Calculated properties

Within PBEsol, LaYScBiO6 [Pm] is found to have a mean distance from the Y site to its 5 nearest neighbours of 2.193 Å.